{"formula": "Mn3C", "sg": "Pnma", "xc": "GGA-PBE", "density [g/cm3]": 7.98, "energy above the convex hull of competing phases [meV/atom]": 8, "cohesive energy (E_coh) [eV atom⁻¹]": 4.96, "N(E_F) [per eV per atom]": 1.06, "experiment": "density = 7.53 g/cm³ (X-ray)"}
{"formula": "CaNiRu2B2", "sg": "Cmmm", "xc": "r²SCAN", "density [g/cm3]": 7.21, "cohesive energy (E_coh) [eV atom⁻¹]": 5.66, "N(E_F) [per eV per atom]": 0.489}
{"formula": "NaPF6", "sg": "Fm-3m", "xc": "r²SCAN", "density [g/cm3]": 2.39, "cohesive energy (E_coh) [eV atom⁻¹]": 4.17, "experiment": "density = 2.369 g/cm³ (298 K)"}
{"formula": "Cs2KFeF6", "sg": "Fm-3m", "xc": "r2SCAN+U", "density [g/cm3]": 4.26, "energy above the convex hull of competing phases [meV/atom]": -58}
{"formula": "CuInP2Se6", "sg": "P31c", "xc": "GGA-PBE", "density [g/cm3]": 4.27, "energy above the convex hull of competing phases [meV/atom]": -4, "cohesive energy (E_coh) [eV atom⁻¹]": 3.08}
{"formula": "B2 MnNi", "sg": "Pm-3m", "xc": "r²SCAN", "density [g/cm3]": 7.57, "energy above the convex hull of competing phases [meV/atom]": -66, "cohesive energy (E_coh) [eV atom⁻¹]": 4.23, "N(E_F) [per eV per atom]": 0.51}
{"formula": "Sr3CoO5", "sg": "P-3", "xc": "r2SCAN+U", "density [g/cm3]": 4.76, "energy above the convex hull of competing phases [meV/atom]": 10}
{"formula": "FeVO3", "sg": "P-1", "xc": "r2SCAN+U", "density [g/cm3]": 4.95, "energy above the convex hull of competing phases [meV/atom]": 24}
{"formula": "hexagonal CsNiF3", "xc": "r2SCAN+rVV10", "density [g/cm3]": 4.89, "energy above the convex hull of competing phases [meV/atom]": 15, "cohesive energy (E_coh) [eV atom⁻¹]": 4.29}
{"formula": "TiCrGe", "sg": "P-62m", "case": "nonmagnetic calculation", "xc": "GGA-PBE", "density [g/cm3]": 6.64, "cohesive energy (E_coh) [eV atom⁻¹]": 4.73, "N(E_F) [per eV per atom]": 1.58}
{"formula": "Sr3CrRh2O9", "sg": "P4/mmm", "xc": "r²SCAN", "density [g/cm3]": 6.21, "cohesive energy (E_coh) [eV atom⁻¹]": 5.09, "N(E_F) [per eV per atom]": 0.585}
{"formula": "Sr2Br3", "sg": "P6_3mc", "xc": "r²SCAN", "density [g/cm3]": 4.13, "energy above the convex hull of competing phases [meV/atom]": 28, "cohesive energy (E_coh) [eV atom⁻¹]": 3.67}
{"formula": "Be3P2", "sg": "P-3m1", "xc": "r²SCAN", "density [g/cm3]": 2.42, "cohesive energy (E_coh) [eV atom⁻¹]": 3.79, "N(E_F) [per eV per atom]": 0.081, "experiment": "Be3P2 (cubic, anti-Mn2O3 type, Ia-3): density = 2.25 g/cm³ (298 K)"}
{"formula": "MgCr2O7", "sg": "P4_2/m", "xc": "GGA-PBE", "density [g/cm3]": 1.24, "energy above the convex hull of competing phases [meV/atom]": 30, "cohesive energy (E_coh) [eV atom⁻¹]": 5.09}
{"formula": "Mn3CuAl4", "sg": "I4/mmm", "xc": "r²SCAN", "density [g/cm3]": 5.15, "energy above the convex hull of competing phases [meV/atom]": 24, "cohesive energy (E_coh) [eV atom⁻¹]": 3.77, "N(E_F) [per eV per atom]": 0.42}
{"formula": "SmTbMn2O6", "sg": "Pmn2_1", "xc": "r2SCAN+U+rVV10", "density [g/cm3]": 7.43, "energy above the convex hull of competing phases [meV/atom]": 1}